Computed values

compound	space group	case	functional	remark	result
BiNbSc	Fmmm, No. 69	-	r2SCAN	-	average DOS within approximately ±0.4 eV of the Fermi level 0.702 states/eV per atom
Ag3AlGaPt	Pm, No. 6	-	HISS+SOC	-	average DOS within approximately ±0.4 eV of the Fermi level 0.219 states/eV per atom
Ge2Hf3	P4/mbm, No. 127	Sb-for-Hf substitution (4-fold site), 1 in 18	PBEsol	-	average DOS within approximately ±0.4 eV of the Fermi level 0.566 states/eV per atom
Pd7Ag6	R-3m	neutral Ag vacancy (16-fold site), 52-atom cell	r2SCAN+SOC	-	average DOS within approximately ±0.4 eV of the Fermi level 0.580 states/eV per atom
As8Te3	C2/m, No. 12	neutral As monovacancy (site 4 of 4), 33-atom cell	rev-vdW-DF2	doubtful: the average over energy may be far from the value at the Fermi level itself, and can even change the other way	average DOS within approximately ±0.4 eV of the Fermi level 0.316 states/eV per atom
CeNi9Si2	I4_1/amd, No. 141	-	PBEsol	-	average DOS within approximately ±0.4 eV of the Fermi level 1.171 states/eV per atom
Se4Ti5	I4/m, No. 87	C-for-Se substitution, 1 in 12	HSE06	-	average DOS within approximately ±0.4 eV of the Fermi level 0.513 states/eV per atom
FeRh2Se4	P-1, No. 2	-	r2SCAN	-	average DOS within approximately ±0.4 eV of the Fermi level 0.334 states/eV per atom; largest single-site spin moment (m_max) 3.293 μB
TaMo11Ir4	Immm	close pair	r2SCAN	-	average DOS within approximately ±0.4 eV of the Fermi level 0.997 states/eV per atom; pair interaction energy E_int (negative values indicate attraction) 0.194 eV
Au12CuIn3	P4/mmm, No. 123	neutral antisite Cu on the In sublattice (site 1 of 2), 32-atom cell	HSE06	-	average DOS within approximately ±0.4 eV of the Fermi level 0.265 states/eV per atom
L12 NbRh3	-	Al-for-Rh substitution, 8.33% Al	PBEsol	-	average DOS within approximately ±0.4 eV of the Fermi level 0.528 states/eV per atom
V7Zn	R-3m, No. 166	-	PBEsol	-	average DOS within approximately ±0.4 eV of the Fermi level 1.190 states/eV per atom
A15 IrMo3	-	-	r2SCAN+SOC	-	average DOS within approximately ±0.4 eV of the Fermi level 1.035 states/eV per atom
BaGePd3	Imma, No. 74	-	r2SCAN	-	average DOS within approximately ±0.4 eV of the Fermi level 0.397 states/eV per atom
Ba4Sr5Ir	I4/mmm	-	EV93	-	average DOS within approximately ±0.4 eV of the Fermi level 1.165 states/eV per atom
Au3Cu8	C2/m, No. 12	neutral Cu monovacancy (site 3 of 4), 33-atom cell	HSE06	-	average DOS within approximately ±0.4 eV of the Fermi level 0.241 states/eV per atom
NiRhRuTa	Pmmm, No. 47	Pt-for-Ru substitution, 1 in 8	PBEsol	-	average DOS within approximately ±0.4 eV of the Fermi level 0.793 states/eV per atom
NiAs-type titanium monoselenide	P6_3/mmc, No. 194	Pb-for-Ti substitution, 1 in 18	TM	-	average DOS within approximately ±0.4 eV of the Fermi level 0.747 states/eV per atom
Ag4Al5Ni	Pm, No. 6	-	optB86b-vdW	-	average DOS within approximately ±0.4 eV of the Fermi level 0.278 states/eV per atom
Cu6Pt	I4/mmm, No. 139	-	r2SCAN	-	average DOS within approximately ±0.4 eV of the Fermi level 0.352 states/eV per atom
AgCMnSc2	P4/mmm, No. 123	neutral Mn monovacancy, 30-atom cell	r2SCAN+rVV10	not the ground state	average DOS within approximately ±0.4 eV of the Fermi level 0.506 states/eV per atom; spin polarization around the Fermi energy -2.89 %; total spin magnetic moment of the cell 14.07 μB; largest single-site spin moment (m_max) 3.205 μB
MoO8Sr4V	Cmmm, No. 65	neutral O monovacancy (next to 1 V), 28-atom cell	r2SCAN+D3(BJ)-ATM	-	average DOS within approximately ±0.4 eV of the Fermi level 0.235 states/eV per atom; spin polarization around the Fermi energy 76.01 %; total spin magnetic moment of the cell 5.677 μB; largest single-site spin moment (m_max) 1.323 μB
Cu10Sn3	P6_3/m, No. 176	Li-for-Cu substitution (site 1 of 4), 1 in 20	WC	-	average DOS within approximately ±0.4 eV of the Fermi level 0.217 states/eV per atom
Ta5NbMo6	Immm	-	HSE06	-	average DOS within approximately ±0.4 eV of the Fermi level 0.651 states/eV per atom